{"compound": "Ag₃PSe₄", "space_group": "No. 121", "method": "r²SCAN + spin-orbit coupling", "remark": "The undoped crystal's own electrons and holes change the coefficient by 10 μV/K or more up to 10¹⁸ per cm³ at 600 K and up to 10¹⁹ at 900 K, and the second set's often at heavier doping and lower temperature too. Those values, of which some even have their sign reversed, hang on the gap, and on giving electrons and holes the same relaxation time. r2SCAN usually makes a gap too narrow. HSE06 gives these bands a gap of 1.29 eV", "undoped Seebeck coefficient (a, 600 K) [μV/K]": -328, "undoped Seebeck coefficient (a, 900 K) [μV/K]": -214, "undoped Seebeck coefficient (c, 600 K) [μV/K]": -423, "undoped Seebeck coefficient (c, 900 K) [μV/K]": -269}